Calculated properties

HSE gives neutral zirconium on the gold site (site 1 of 2) in Zr3Ti3Au2 (space group Pmm2) (simulation box of 32 atoms) a density of states within about 0.4 eV of the Fermi level of 0.782 states/eV per atom.

GGA-PBEsol gives the neutral lanthanum self-interstitial in La2Pt3Zn4In (space group P-4m2) (simulation box of 30 atoms) a density of states within about 0.4 eV of the Fermi level of 0.543 states/eV per atom.

HSE12s gives the neutral tellurium vacancy in HfSnS2Te2 (space group P-3m1) (simulation box of 24 atoms) a density of states within about 0.4 eV of the Fermi level of 0.244 states/eV per atom.

BEEF-vdW predicts that Sr3ScTi2O9 (space group P-3m1) has a density of states within about 0.4 eV of the Fermi level of 0.451 states/eV per atom.

GGA-PBEsol gives YPdGa2 (space group Cmcm) a density of states within about 0.4 eV of the Fermi level of 0.425 states/eV per atom.

HSEsol gives a phosphorus dopant on a nitrogen site (next to 1 Ga and 3 In) in InGaNAs (space group Cm) (1 in every 8 substituted) a density of states within about 0.4 eV of the Fermi level of 0.083 states/eV per atom.

r²SCAN gives a bismuth dopant on a zirconium site (site 1 of 3) in Zr3MoAl2N2 (space group P3m1) (1 in every 12 substituted) a density of states within about 0.4 eV of the Fermi level of 0.398 states/eV per atom.

HSE gives Co3Pt2Cu7 (space group P2/m) a density of states within about 0.4 eV of the Fermi level of 0.282 states/eV per atom, a spin polarisation near the Fermi level of -19.94 % and a largest spin moment on one atom of 2.198 μB.

r²SCAN predicts that a nitrogen dopant on a phosphorus site in rock-salt InP (space group Fm-3m) (1 in every 16 substituted) has a density of states within about 0.4 eV of the Fermi level of 0.388 states/eV per atom.

optB86b-vdW gives neutral copper on the vanadium site (site 3 of 5) in V12CuGe3 (space group Pmmm) (simulation box of 32 atoms) a density of states within about 0.4 eV of the Fermi level of 1.221 states/eV per atom.

r²SCAN gives Ge4C (space group R-3m) a density of states within about 0.4 eV of the Fermi level of 0.083 states/eV per atom.

MS0 predicts that a neutral Co vacancy in IrCoCu2Al6 (space group P3m1) (40-atom cell) has a density of states within about 0.4 eV of the Fermi level of 0.264 states/eV per atom.

HSE predicts that the neutral yttrium vacancy in Y3Mn3S8 (space group R-3m) (simulation box of 28 atoms) (remark: not the ground state) has a density of states within about 0.4 eV of the Fermi level of 0.199 states/eV per atom, a spin polarisation near the Fermi level of 99.95 %, a net spin moment of the cell of 25 μB and a largest spin moment on one atom of 4.318 μB.

HSE12s predicts that HfZr3Ti4N8 (space group R3m) has a density of states within about 0.4 eV of the Fermi level of 0.319 states/eV per atom.

HSE gives RhNi2Zn3 (space group P4/mmm) a density of states within about 0.4 eV of the Fermi level of 0.243 states/eV per atom.

GGA-PBEsol predicts that an indium dopant on a magnesium site in Ca4MgAu (space group F-43m) (1 in every 4 substituted) has a density of states within about 0.4 eV of the Fermi level of 0.903 states/eV per atom.

HSE predicts that a palladium dopant on a platinum site (next to 4 Co and 8 Fe) in Fe4CoPt3 (space group C2/m) (1 in every 12 substituted) (remark: doubtful: the cells may differ in a second way, such as a distortion that only some of them made, so their differences needn't come from the stated change) has a density of states within about 0.4 eV of the Fermi level of 0.222 states/eV per atom, a spin polarisation near the Fermi level of -12.93 %, a net spin moment of the cell of 65.9 μB and a largest spin moment on one atom of 3.586 μB.

r²SCAN+SOC predicts that Au8In2SnPbSb4 (space group Cmmm) has a density of states within about 0.4 eV of the Fermi level of 0.412 states/eV per atom.

r²SCAN+D3(BJ)-ATM predicts that a selenium dopant on a sulfur site in 1T-NbS2 (2.78% Se doping) has a density of states within about 0.4 eV of the Fermi level of 0.491 states/eV per atom.

r²SCAN predicts that neutral yttrium on the platinum site (site 4 of 4) in CaY3Pt8 (space group P3m1) (simulation box of 36 atoms) has a density of states within about 0.4 eV of the Fermi level of 0.553 states/eV per atom.

GGA-PBEsol gives the neutral titanium vacancy (13-fold site) in Ti6Al2P (space group P-62m) (simulation box of 54 atoms) a density of states within about 0.4 eV of the Fermi level of 1.000 states/eV per atom.

GGA-PBEsol predicts that BaFeP (space group P4/nmm) has a density of states within about 0.4 eV of the Fermi level of 0.836 states/eV per atom.

GGA-PBEsol predicts that a neutral U vacancy (18-fold site) in U3Si2C2 (space group I4/mmm) (35-atom cell) has a density of states within about 0.4 eV of the Fermi level of 1.603 states/eV per atom, a spin polarisation near the Fermi level of 23.64 %, a net spin moment of the cell of 9.998 μB and a largest spin moment on one atom of 0.707 μB.

rev-vdW-DF2 gives Ta2PdS6 (space group C2/m) a density of states within about 0.4 eV of the Fermi level of 0.136 states/eV per atom.

EV93 gives Cu2AgNi3O6 (space group C2/m) a density of states within about 0.4 eV of the Fermi level of 0.410 states/eV per atom, a spin polarisation near the Fermi level of 87.90 % and a largest spin moment on one atom of 0.927 μB.

r²SCAN gives La3Zn2Ga (space group P4/mmm) a density of states within about 0.4 eV of the Fermi level of 0.867 states/eV per atom.

r²SCAN+rVV10 gives ZrInSb2 (space group Amm2) a density of states within about 0.4 eV of the Fermi level of 0.323 states/eV per atom.

r²SCAN gives Mg2Pt3Al (space group Cmmm) a density of states within about 0.4 eV of the Fermi level of 0.224 states/eV per atom.

TM gives the neutral lanthanum vacancy in LaRu2Ga3 (space group P6/mmm) (simulation box of 36 atoms) a density of states within about 0.4 eV of the Fermi level of 0.787 states/eV per atom.

HLE17 predicts that Pb substituting for Bi in Ni2In2Bi (space group P3m1) (1 in 6) has a density of states within about 0.4 eV of the Fermi level of 0.443 states/eV per atom.

GAM gives pyrochlore Lu2Ir2O7 a density of states within about 0.4 eV of the Fermi level of 0.492 states/eV per atom.

LDA predicts that Pt5PdTe6S6 (space group Cm) has a density of states within about 0.4 eV of the Fermi level of 0.285 states/eV per atom.